Compound  Space group  Case  Functional  Remark  Result
molybdenum monophosphide (MoP)  #187  point defect Co_Mo  r²SCAN  -  Co Bader charge 0.42 e; magnetic moment on the Co atom 1.34 μB; defect relaxation volume -2.8 Å³; shortest Co-P interatomic distance 2.42 Å
CHC adlayer on the Si-terminated Mo3Si(110) surface  -  lateral cell area: 1.35 nm²  rev-vdW-DF2  -  work function at a coverage of 5.9 per nm² 4.35 eV; mean Bader charge per adsorbate at 5.9 per nm² -1.98 e
elementary step Cu(P(CH3)3)* ⟶ Cu* + P(CH3)3* on Al-terminated θ-phase CuAl2(001)  -  -  rev-vdW-DF2  this method puts whole depositions too far uphill; the surface itself rearranges  ΔE of reaction with adsorbates at infinite separation 0.51 eV
polar orthorhombic (Pca21) HfO2 with Te on 12.5% of the cation sites  -  stress-free, one quasi-random Hf28Te4O64 cell, single domain, axis 1 the long one and 3 along the polarization as counted from fluorite  r²SCAN  not checked against measurements; functionals disagree widely  piezoelectric strain constant d33 -0.1 pm/V; effective thin-film piezoelectric constant d33,f, clamped in plane, along c -1.77 pm/V
gas-phase dissociation SbH2(NEtMe) → SbH2 + NEtMe  -  -  r²SCAN-D4//ωB97X-D3(BJ)  not checked against measurements  bond dissociation energy (BDE) at 0 K 1.76 eV
InGaZnO4 quenched into the amorphous state at 3 K ps⁻¹  -  O atom (bonded to 2 In and 1 Ga; 3.72 Å from the defect) at an O vacancy (charge +2; the missing O was bonded to 1 In, 1 Ga and 2 Zn; nearest metals Zn at 2.1 Å, In at 2.2 Å, Zn at 2.3 Å, Ga at 2.6 Å and Ga at 3.6 Å)  LAK on r²SCAN geometries  such values missed their lab check; a learned potential made the glass; includes a lasting rearrangement of the glass  ¹⁷O quadrupolar coupling constant C_Q 4.72 MHz
neutral Ge–Si bond hydrolysis in Ge(SiH3)F2–SiH3 (SiGe cluster model) in water  -  alt. to lowest path found, associative mechanism, pure H₂O, 3 additional explicit H₂O  ωB97M-V/C-PCM//B3LYP-D4  this method missed its lab check; ωB97M-V's barriers for Ge and SiGe are far above those from measured etch rates  Gibbs energy of activation at 25 °C taken as the largest increase from the reactants or any preceding minimum 175.0 kJ mol⁻¹
pristine rhodium (111) substrate  -  C atom (in C4H9S; bonded to 3 H and C) of reacted BuSH (split into C4H9S (on Rh) and H (on Rh)), surface concentration Γ = 1.01 nm⁻²  PBEsol ΔSCF on r²SCAN+rVV10 geometries  not checked against measurements; other products may be lower  core-level C 1s binding-energy shift (relative to C bonded to 3 H and C in gaseous BuSH, after adding the adsorbate-free surface's work function) -1.04 eV
amorphous indium gallium zinc oxide (In:Ga:Zn = 1:3:6 in atomic ratio) with interstitial oxygen  -  at a site where it rests at charge 0 as a peroxide ion, with O bonded to Ga at 1.92 Å, Zn at 2.23 Å, and O bonded to Ga at 1.92 Å, Ga at 1.94 Å, Fermi level at the conduction band minimum, against ½O2  r²SCAN  a learned potential made the glass; not checked against measurements, and a related check on crystals missed; a single hole may be bound too weakly; one site in one model; a lower form of another sort isn't counted  E^f (q = -1) 0.30 eV
SiH4* dissociation to SiH3* and H* on CH3CH(CH3)O-precovered (4.4 nm⁻²), Si-terminated C54-TiSi2(111)  -  lateral cell area: 1.36 nm²  RPBE//rev-vdW-DF2  not checked against measurements; the surface itself rearranges; the layer rearranges into a lower form than its reference; an adsorbed state may be short-lived; it may split as it lands; the layer has a lower arrangement that the search missed; the search may have missed a lower arrangement of the layer  ΔE of reaction with adsorbates at infinite separation 0.87 eV
am-SiO2 with a surface OH concentration of 4.1 per nm²  -  N atom (in C2H8NOSi; bonded to 2 C and Si) of the adsorbed product of the step O-SiH(NMe2)2* + H2O → O-SiH(NMe2)(OH)* + HNMe2 (earlier: SiH(NMe2)3 binds at O-H and loses NMe2 as HNMe2), surface concentration Γ = 0.69 nm⁻²  r²SCAN+rVV10  one small patch, and a learned potential made the glass; the surface is metastable, as it has a lower form; the product may have lower forms  bond distance R(N–C) 1.45 Å; bond distance R(N–Si) 1.70 Å; height relative to the topmost heavy atom of the surface before adsorption 2.0 Å
corundum-type gallium sesquioxide  -  point defect P_O, charge state -1, free-carrier scattering neglected, defect concentration 1 × 10²⁰ cm⁻³, T = 300 K, RTA  PBEsol (partly with r²SCAN force constants) + T-matrix and Boltzmann transport  the same calculation in r2SCAN missed its lab check on dopants that give free carriers; the defect's scattering is probably a little low  frequency at which the cumulative κ_L reaches 50% of its total 2.2 THz; phonon MFP at 50% thermal conductivity accumulation 59 nm
interstitial O in amorphous In-Ga-Zn oxide (In:Ga:Zn = 1:1:4)  -  -  HSE06 (relaxed in HSE06)  a learned potential made the glass; not checked against measurements, and a related check on crystals missed  standard deviation over sites of the effective correlation energy U 0.38 eV
reaction RuCp2(g) + CH3CH(CH3)OH(g) → Ru(s) + 2 CpH(g) + CH3C(CH2)OH(g)  -  -  r²SCAN+rVV10//rev-vdW-DF2  this method missed its lab check, putting depositions too far uphill  electronic energy change of the reaction, ΔE 1.51 eV; free energy change of the reaction at 200 °C, 1 bar of each gas 0.46 eV; free energy change of the reaction at 300 °C, 1 bar of each gas 0.27 eV; free energy change of the reaction at 400 °C, 1 bar of each gas 0.08 eV
pristine tungsten (110) substrate  -  surface W atom (bonded to 10 W, and to I of the adsorbate; level with the adsorbate-free surface's top heavy atom; one of 4 alike) beside reacted SiH2I2 (split into SiH2 (on W) and 2 × I (on W)), surface concentration Γ = 0.88 nm⁻²  PBEsol ΔSCF on r²SCAN+rVV10 geometries  its lab check passed, but had no case like this; other products may be lower  binding energy of the W 4f7/2 photoemission line (zero at the Fermi level, calibrated using one measured line) 31.20 eV; ΔE_B(W 4f7/2) relative to the substrate line -0.19 eV
HF on F-terminated monoclinic HfO2(-111), 18.3 F per nm²  -  not dissociated, surface concentration 0.76E14 cm-2  r²SCAN+rVV10  the surface is metastable, as it has a lower form; a bond of the surface opens  total Bader charge summed over the adsorbate atoms, net of nuclear charge 0.00 e; ΔE_vac on adsorption 0.10 eV